Computed values

shorted FeCAP made of (111)-oriented Pca21 Hf0.5Zr0.5O2 and Ru(0001) electrodes, 6 cation planes thick, ordered alloy, hcp Ru strained to fit the film, abrupt single-domain model, polarization counted from cubic fluorite, polarized from bottom to top, with one added O atom just under cation plane 3 from the bottom (by its place in the cubic fluorite), one per 45 Å², neutral cell
functional: r2SCAN+rVV10
remark: not checked against measurements; the defect may be spread over several sites
d_NN(O–Zr) for the added O, after relaxation: 2.25 Å
distance from the added O to the nearest O (after relaxation): 2.50 Å
d_NN(O–Hf) for the added O, after relaxation: 2.02 Å

a shorted capacitor of polar (Pca21) Hf0.5Zr0.5O2 (001) between Mo(110) electrodes, 8 cation planes thick, ordered alloy, bcc Mo strained to fit the film, abrupt single-domain model, polarization counted from cubic fluorite, polarized from bottom to top, with one added O atom between cation planes 5 and 6 from the bottom, one per 79 Å², neutral cell
functional: r2SCAN+rVV10
remark: not checked against measurements; the added atom left the layer that it was put in; the defect may be spread over several sites
d_NN(O–Zr) for the added O, after relaxation: 2.02 Å
distance from the added O to the nearest O (after relaxation): 2.52 Å
d_NN(O–Hf) for the added O, after relaxation: 2.01 Å